Computed values

[r²SCAN-D4/SMD//B3LYP-D4] aqueous cleavage of the Si-C bond of Si(OH)3-CH=CH2 (a cluster model of a low-k film, as made or after a plasma) by water, 3 additional explicit water molecules, pure water, direct pathway without an adduct (remark: this method missed its lab check; the change with temperature is unreliable; a lower path may exist): base-10 logarithm of the per-bond Eyring rate (s⁻¹) in neat water at 80 °C = -9.5, base-10 logarithm of the per-bond Eyring rate (s⁻¹) in neat water at 160 °C = -7.0
[transition-state theory on r²SCAN+rVV10] a-Si3N4 surface bearing 4.3 NH2 groups and 4.3 NH groups per nm², reaction [C2H3O2]* + Ru(tmm)(CO)3 → [C2H3O2]Ru(tmm)(CO)2* + CO (Ru(tmm)(CO)3 = tricarbonyl(trimethylenemethane)ruthenium) at a full inhibitor layer of acetic acid (bound by AcOH + NH2* → C2H3O2* + NH3; 4.3 per nm²), 1.16 nm² supercell, gas pressure 10 Pa (remark: not checked against measurements; an unconfirmed saddle; its edge-sharing tetrahedra may be unusually reactive; one patch of a glass that a learned potential made; the slab has a lower form; with estimated vibrations): log10(r_net / s⁻¹) per site at 150 °C, competing reactions neglected = -16.7, log10(r_net / s⁻¹) per site at 250 °C, competing reactions neglected = -13.5, log10(r_net / s⁻¹) per site at 350 °C, competing reactions neglected = -11.4
[transition-state theory on ωB97M-V//r²SCAN+rVV10] amorphous TiO2 with 4.1 OH per nm², reaction O-H* + MoOCl4 → O-MoOCl3* + HCl, 1.46 nm² cell, gas at 10 Pa (remark: r2SCAN+rVV10 missed its lab check on sticking probabilities; a lower path may exist; one patch of a glass that a learned potential made; with estimated vibrations): log10(r_net / s⁻¹) per site at 150 °C, competing reactions neglected = 4.1, log10(r_net / s⁻¹) per site at 250 °C, competing reactions neglected = 3.7, log10(r_net / s⁻¹) per site at 350 °C, competing reactions neglected = 3.1, log10(r_net / s⁻¹) per site at 450 °C, competing reactions neglected = 2.5
[HSE06 + transition-state theory with a kT/h prefactor] near-interface regular Hf–O bond, a-HfO2 on a-SiO2, 2.1 Å into the amorphous HfO2 from interface 1, total charge 0, reaction: Hf-O + H2 → Hf-H + H-O (remark: one path at one site in one model; not checked against measurements): log10(k_f/s⁻¹) with zero-point energy correction at 125 °C = -11.4, log10(k_f/s⁻¹) with zero-point energy correction at 400 °C = -1.3, log10 k_−1 (k_−1 in s⁻¹, reverse step, ZPE-corrected) at 125 °C = 10.7, log10 k_−1 (k_−1 in s⁻¹, reverse step, ZPE-corrected) at 400 °C = 11.8
[DD-RSH-CAM] rutile magnesium fluoride, fluorine-site arsenic (remark: this charge state isn't settled): nearest-neighbour As–F distance, charge state +4 = 1.72 Å, displacement of As from the lattice site in charge state +4 = 1.44 Å, nearest-neighbour As–F distance, charge state +3 = 1.74 Å, displacement of As from the lattice site in charge state +3 = 1.45 Å, nearest-neighbour As–F distance, charge state +2 = 1.81 Å, displacement of As from the lattice site in charge state +2 = 1.13 Å
[r²SCAN-D4/SMD//B3LYP-D4 with 12 explicit outer waters] aqueous conversion of Zn(C3H2O4)(H2O)4 and H2O into the Zn(C3H2O4)(OH)(H2O)4⁻ anion and H⁺, ligand, in any protonation state: malonate (remark: the same calculation in ωB97M-V/SMD missed its lab check; the method's mean absolute error on like measurements is 2.6 log units): −log₁₀ K_a (T = 25 °C) = 9.0
[PBE0-D3(BJ)/SMD//B3LYP-D4 with 12 explicit outer waters] conversion of [Hf(O2)(OH)4(H2O)]²⁻ and H2O2 to [Hf(HO2)(O2)(OH)3(H2O)]²⁻ and H2O in the aqueous phase, ligand, in any protonation state: peroxide (remark: not checked against measurements, and ωB97M-V/SMD's mean absolute error on binding constants is 1.8 log units): log_10 K (25 °C) = 2.6
[transition-state theory on rev-vdW-DF2//r²SCAN+rVV10] bare Ru(0001) slab, reaction HfCl4 → HfCl3* + Cl* at a full inhibitor layer of 3-hexyne (bound by hexyne → C6H9* + ½ H2; 3.2 per nm²), less one molecule per cell,, 1.57 nm² supercell, gas pressure 10 Pa (remark: not checked against measurements; from a constrained structure, not a true saddle; the top may be a constrained point on the way into the layer; with estimated vibrations): Arrhenius activation energy E_a with the adsorbed state as initial state, T = 250 °C = 0.39 eV, log k (base 10, k in s⁻¹) for the surface reaction from the adsorbed state at 250 °C = 9.2, log10 of the reverse rate constant in s⁻¹ at 250 °C = 3.4, log10 of the site-normalized forward reaction rate in s⁻¹ at 250 °C, treating the reaction as irreversible = -0.8
[LAK on r²SCAN geometries] amorphous oxide with a metal composition of In:Ga:Zn = 10:1:1, O atom (bonded to 2 In and 1 Zn; 3.42 Å from the defect) at an O vacancy (charge 0; the missing O was bonded to 3 In; nearest metals In at 1.4 Å, In at 2.1 Å, In at 2.2 Å, In at 3.2 Å and In at 3.6 Å) (remark: such values missed their lab check; a learned potential made the glass): ¹⁷O QCC (C_Q) = 3.84 MHz
[HISS] interstitial H near Si3N4 on polar GaN faces, 1.8 Å into the amorphous Si3N4 from interface 2, the N face, (000-1), of GaN against Si3N4, bonded to 1 N at charge +1, bonded to 1 Si at charge -1, Fermi level at the VBM of GaN, against H2 molecules (remark: one site in one model; the H stays a proton, with its electrons on the stack's own atoms; not checked against measurements): formation energy of the defect with charge q = 0 = 0.08 eV
[r2SCAN] Ta-site Cu in amorphous Ni50Ta50, averaged over sites (remark: this method missed its lab check; a learned potential made the glass; only 2 sites gave a value; sites were chosen for an easy hop of the host's atom): E_a(vacancy hop) − E_a(Ta self-hop), from barrier difference minus vacancy binding = 0.53 eV
[B2GP-PLYP-D3(BJ)//ωB97X-D3(BJ)] gas-phase negative ion formation via e⁻ + BiBr2 → BiBr⁻ + Br (remark: not checked against measurements): E_th (thermochemical, 0 K) = 0.59 eV